Calculated properties

Ni 5-atom cluster supported on TiN(111) with a complete NH layer occupying the next layer of N sites, lowest-energy structure found, unreacted with the surface
functional: RPBE
remark: the same calculation in r2SCAN+rVV10 missed its lab check; a larger cell may hold a lower, longer shape; rests on an intact structure that is metastable against reacting with the surface; an idealized termination
energy released per atom when isolated adatoms aggregate into the cluster (positive if exothermic): 0.08 eV
detachment energy of one atom to an isolated adatom: -0.69 eV
formation energy per atom relative to the bulk metal: 1.74 eV
binding energy per atom relative to free atoms (positive = bound): 2.40 eV
dissociation energy into adsorbed 3-atom and 2-atom clusters: -0.20 eV

5-atom Ru nanocluster on the hydroxylated α-Al2O3(0001) surface carrying 15.3 bridging OH per nm², lowest-energy structure found, unreacted with the surface
functional: PBEsol
remark: the same calculation in r2SCAN+rVV10 missed its lab check; rests on an intact structure that is metastable against reacting with the surface
energy released per atom when isolated adatoms aggregate into the cluster (positive if exothermic): 3.49 eV
detachment energy of one atom to an isolated adatom: 4.77 eV

a 4-atom Rh cluster on α-cristobalite SiO2(101) with 4.9 Cl per nm², lowest form found, unreacted with the surface
functional: HSE06+D3(BJ)//r2SCAN+rVV10
remark: the same calculation in r2SCAN+rVV10 missed its lab check; rests on an intact structure that is metastable against reacting with the surface
energy released per atom when isolated adatoms aggregate into the cluster (positive if exothermic): 1.04 eV
binding energy per atom relative to free atoms (positive = bound): 2.27 eV
dissociation energy into adsorbed 2-atom and 2-atom clusters: 2.88 eV

adsorbed Rh cluster of size n = 6 on Ag(111), lowest-energy structure found, unreacted with the surface
functional: RPBE
remark: the same calculation in r2SCAN+rVV10 missed its lab check
energy released per atom when isolated adatoms aggregate into the cluster (positive if exothermic): 1.28 eV
detachment energy of one atom to an isolated adatom: 1.67 eV
formation energy per atom relative to the bulk metal: 1.46 eV
binding energy per atom relative to free atoms (positive = bound): 3.53 eV
dissociation energy into adsorbed 4-atom and 2-atom clusters: 1.90 eV
dissociation energy into adsorbed 3-atom and 3-atom clusters: 2.02 eV

3-atom Cu cluster on the bare (001) surface of tetragonal, β-Mo2N-type W2N, lowest-energy structure found, unreacted with the surface
functional: RPBE
remark: the same calculation in r2SCAN+rVV10 missed its lab check; the surface is metastable, as it has a lower form
energy released per atom when isolated adatoms aggregate into the cluster (positive if exothermic): -0.03 eV
detachment energy of one atom to an isolated adatom: 0.50 eV
formation energy per atom relative to the bulk metal: 0.16 eV
binding energy per atom relative to free atoms (positive = bound): 2.88 eV

supported Fe_3 cluster on a single layer of WSe2, lowest-energy structure found, unreacted with the surface
functional: PBEsol
remark: the same calculation in r2SCAN+rVV10 missed its lab check
energy released per atom when isolated adatoms aggregate into the cluster (positive if exothermic): 0.75 eV
formation energy per atom relative to the bulk metal: 2.79 eV
binding energy per atom relative to free atoms (positive = bound): 2.87 eV

Pt cluster of 2 atoms on the Si(111) surface, each top Si site bearing a single CH3, lowest-energy structure found, unreacted with the surface
functional: HSE06+D3(BJ)//r2SCAN+rVV10
remark: the same calculation in r2SCAN+rVV10 missed its lab check; includes a reaction with the surface; rests on an intact structure that is metastable against reacting with the surface
energy released per atom when isolated adatoms aggregate into the cluster (positive if exothermic): -1.76 eV
detachment energy of one atom to an isolated adatom: -3.52 eV

Cu_3/1T-HfS2 (monolayer), lowest-energy structure found, unreacted with the surface
functional: PBEsol
remark: the same calculation in r2SCAN+rVV10 missed its lab check
energy released per atom when isolated adatoms aggregate into the cluster (positive if exothermic): -0.52 eV
detachment energy of one atom to an isolated adatom: -0.83 eV
formation energy per atom relative to the bulk metal: 1.31 eV
binding energy per atom relative to free atoms (positive = bound): 2.76 eV